Simulation summary

* TlF3 (space group Pnma), at a temperature of 300 K: r²SCAN median free path (heat carriers) 7.6 nm, median speed (heat carriers) 1.9 km/s, median lifetime (heat carriers) 3.9 ps
* MgNiPdO4 (space group Imma), at a temperature of 300 K: r2SCAN+U median free path (heat carriers) 210 nm, median speed (heat carriers) 3.6 km/s, median lifetime (heat carriers) 54 ps